Simulation summary

| crystal | case | method | remark | result |
|---|---|---|---|---|
| c-silicon | zinc on a lattice site next to zinc on a lattice site (Zn_Si–Zn_Si), charge -1, spin 1/2, about C2h symmetry, nucleus: Si with 4 Si at 2.34 to 2.36 Å, 3.8 Å from the atom with the most spin, mean of 4 alike | PBEsol on HSE06 geometries | probably depends on the cell's size | N↑ − N↓ in the atom's Voronoi cell 0.011 electrons |
| baddeleyite-type hafnium oxide | carbon interstitial defect (C_i), charge +1, spin 1/2, about C1 symmetry, nucleus: Hf with 7 O at 2.07 to 2.22 Å and 1 C at 2.39 Å, 2.39 Å from the atom with the most spin | HSE06 | the isotropic part lacks core polarization | ¹⁷⁷Hf HFC principal value A_ii (lowest in magnitude) -13.8 MHz; ¹⁷⁷Hf HFC principal value A_ii (second largest in magnitude) -24.3 MHz; principal component of A(¹⁷⁷Hf) with the largest absolute value -26.1 MHz |
| gaseous CHFI | name: fluoroiodomethyl radical | CCSD(T)//ωB97X-D3(BJ) | not checked against measurements | vertical ionisation energy (VIE) 8.54 eV; VEA 0.43 eV; EA (adiabatic) 1.58 eV; anion VDE 2.64 eV |
| CCCHCHCHCHCHO* + O* -> CCCHCHCHCHCO* + OH* on Cu (111) | - | RPBE//rev-vdW-DF2 | not checked against measurements | ΔE_rxn (species adsorbed separately) -0.58 eV |